Computed values

crystal, space group, case, method, result
chalcopyrite silver gallium selenide, -, +2.4% uniaxial strain along [110], r2SCAN, lowest optical phonon at the zone centre (negative if imaginary) 24.12 cm⁻¹
Au2LiSi, "Fm-3m, No. 225", -, HSE06, lowest optical phonon at the zone centre (negative if imaginary) 73.70 cm⁻¹
InGaTe3, Cmc21, -, r2SCAN+D3(BJ), lowest optical phonon at the zone centre (negative if imaginary) 24.29 cm⁻¹
Ca3SiO, "Imma, No. 74", +2% biaxial strain in the (001) plane, PET-MAD-S 1.6 (machine-learned potential), lowest optical phonon at the zone centre (negative if imaginary) -36.05 cm⁻¹
RbSrSbCl6, P312, -, r2SCAN, lowest optical phonon at the zone centre (negative if imaginary) 19.03 cm⁻¹
ZnCa2O2ClBr, "I4mm, No. 107", on the lattice of Sr2ZnO2ClBr, PBEsol, lowest optical phonon at the zone centre (negative if imaginary) 64.02 cm⁻¹; mean electronic relative permittivity 3.933; long-wavelength refractive index (mean over directions) 1.983; birefringence (extraordinary less ordinary index) -0.018
GeSi3, I-42d, -1.5% uniaxial strain along [100], MACE-MPA-0 (machine-learned potential), lowest optical phonon at the zone centre (negative if imaginary) 123.7 cm⁻¹
Ba2As, "I4/mmm, No. 139", +1.5% biaxial strain in the (100) plane, MACE-MPA-0 (machine-learned potential), lowest optical phonon at the zone centre (negative if imaginary) 10.57 cm⁻¹
In2N, P63mc, on the lattice of Sc2N, HSE06, lowest optical phonon at the zone centre (negative if imaginary) 29.46 cm⁻¹
chalcopyrite TlCuSe2, -, on the lattice of CuInSe2, LDA, lowest optical phonon at the zone centre (negative if imaginary) 34.43 cm⁻¹
InIrTiCa, "F-43m, No. 216", -, N12, lowest optical phonon at the zone centre (negative if imaginary) 127.3 cm⁻¹; birefringence (extraordinary less ordinary index) 0.000
ordered Cd0.8Hg0.2S0.2Se0.8, "R3m, No. 160", -, PBEsol, lowest optical phonon at the zone centre (negative if imaginary) 20.21 cm⁻¹